Calculated properties

Compound & Space group & Case & Functional & Remark & Result \\
\hline
(010) α-WLa2O6 surface & - & d_slab = 8.8 Å & HISS+SOC & - & EA 2.62 eV \\
scandium cobalt hydride ScCoH3 & Cmcm & - & DFT-r2SCAN & - & mean density of states in a window of roughly ±0.2 eV centred on EF 0.194 states/eV per atom; arithmetic mean of the Voigt and Reuss shear moduli 80.30 GPa; Young's modulus (Voigt–Reuss–Hill average) 198.8 GPa; Poisson's ratio from the Hill-averaged bulk and shear moduli 0.238; longitudinal sound speed in the polycrystalline material 7.102 km/s; speed of sound (shear waves, polycrystal) 4.166 km/s \\
NbTe2 & - & sheet & DFT-PBEsol & - & mean density of states in a window of roughly ±0.4 eV centred on EF 0.880 states/eV per atom \\
Zr-In-Al compound Zr2InAl & P4/mmm & (110)-oriented surface, d_slab = 4.3 Å & DFT-r2SCAN & - & E_surf 1.49 J/m² \\
Au2BrI & P4_2cm & - & PET-OMat-S+D3(BJ) (machine-learned potential) & - & formation energy per atom -0.21 eV atom⁻¹ \\
rubidium mercury tin iodide Rb2Hg2SnI4 & I4/mmm & - & MACE-MPA-0 (machine-learned potential) & - & elastic stiffness constant C44 2.28 GPa; Poisson's ratio from the Hill-averaged bulk and shear moduli 0.357; longitudinal sound speed in the polycrystalline material 1.895 km/s; speed of sound (shear waves, polycrystal) 0.894 km/s; Debye temperature ΘD from the average sound velocity 85.45 K \\
(010) MoWSiGe3 surface & Cm & d_slab = 9.8 Å & vdW-DF3-opt2 & - & work function Φ 4.97 eV \\
Sc5C & R-3m & (11-20) surface, 6.5 Å film & DFT-HSE06 & doubtful: it includes the strain energy of another functional's geometry & E_surf 1.50 J/m² \\
strontium tin telluride SrSn2Te3 & Pmc2_1 & substitutional bismuth on the tin site (Bi_Sn) (6-fold site), 1-in-8 replacement & DFT-PBEsol & - & substitution energy E_sub 0.73 eV \\
vanadium gallium nitride V3GaN & Cmcm & neutral vanadium vacancy defect (Va_V) (site 1 of 2), calculated in a cell of 30 atoms & DFT-PBEsol & - & mean density of states in a window of roughly ±0.4 eV centred on EF 0.757 states/eV per atom \\
Ta-Ga-Al compound TaGa2Al & I4/mmm & (100)-oriented surface, d_slab = 3.8 Å & DFT-HSE06 & - & computed band-gap energy 0.00 eV \\
Rh-Pt compound RhPt & P4/nmm & neutral rhodium vacancy defect (Vac_Rh), rhodium-rich, 32 atoms/cell & PET-OMat-S (machine-learned potential) & - & energy of formation 1.35 eV \\